Computed values

Compound, Case, Theory, Mean bond length of Ga (inside a domain) [Å], Mean bond length of Ga (at the wall) [Å], Mean bond length of Ga (at the moving wall's transition state) [Å]
the 180° domain wall on (11-20) in wurtzite GaN, "the armchair inversion boundary, at -3% biaxial strain across the polar axis", r2SCAN+rVV10, 1.915, 1.906, 1.901